formula & space group & method & result & experimental value \\
\hline
PbLiOF & P4/nmm & DFT (PBE) & density 7.720 g/cm³; mean distance to the nearest neighbour 2.272 Å; lattice constant a 3.639 Å; lattice constant c 8.094 Å; mean distance from the Li site to its 4 nearest neighbours 2.061 Å & - \\
ilmenite-type MgSnO$_3$ & R$\bar{3}$ & DFT (PBE) & density 5.422 g/cm³; mean distance to the nearest neighbour 2.064 Å; lattice constant a 5.328 Å; lattice constant c 14.28 Å; mean distance from the Sn site to its 6 nearest neighbours 2.111 Å & a = 5.25, c = 14.09 Å (ilmenite, X-ray diffraction) \\